First-principles data

With DFT-LDA, we obtain for trigonal Rb2NaRhCl6(10-10) surface (P-3m1) (18.0 Å film) a calculated smallest direct gap of 1.723 eV.